Simulation summary

At the r2SCAN level, GeSnSe₂ (#123) shows a ρ of 5.844 g/cc, a mean nearest-neighbour distance of 2.916 angstrom, an a of 4.125 angstrom, a c of 5.832 angstrom and an average Ge-site bond length (6 nearest neighbors) of 2.917 angstrom. According to PBEsol, Gd₃MoO₆ (#148) (remark: doubtful) has a ρ of 7.758 g/cc, a mean nearest-neighbour distance of 2.148 angstrom, an a of 9.637 angstrom, a c of 10.60 angstrom and an average Gd-site bond length (6 nearest neighbors) of 2.305 angstrom.